DFT results

compound; space group; case; functional; result
intermetallic Cr3Rh7; #12; (010) facet; r2SCAN meta-GGA; surface energy 2.56 J/m²
W3Mn20C6 (tungsten manganese carbide); #166; -; r2SCAN meta-GGA; "width of the hyperbolic range of photon energy 0.00 eV; chroma C* 2; lightness L* 80.1; redness a* -1; yellowness b* 2; least plasma energy over polarisations 1.20 eV"